Computed values

crystal & space group & functional & result \\
\hline
F6 Pd1 Zn2 & P$\bar{3}$1m & DFT (r2SCAN) & in-plane (ab) hole effective mass 7.7 m_e; m$_h$* along c 14 m_e \\
Na2SnIr2S6 & C2/m & DFT (r2SCAN) & effective hole mass along a direction tilted 8° from the normal to the b–c plane 0.91 m_e; m$_h$* (∥ b) 1.3 m_e; hole mass 8° off the c-axis 5.8 m_e \\
F6 Fe1 Sc1 & R$\bar{3}$ & r²SCAN+U & in-plane (ab) hole effective mass 15 m_e \\
UO2I & Cmcm & r²SCAN+rVV10 & hole eff. mass (a direction) 0.87 m_e; m$_h$* along c 3.8 m_e \\